Computed values

We ran rev-vdW-DF2 on the reaction HCOOH* → CHOH* + O* on Ru(0001) precovered with 2.5 acac per nm² (1.59 nm² cell, acac: acetylacetonate) (remark: this method missed its lab check on clean surfaces' barriers) and found that its activation barrier relative to the adsorbed reactant is 0.74 eV and its reverse activation energy relative to the separately adsorbed products is 1.38 eV.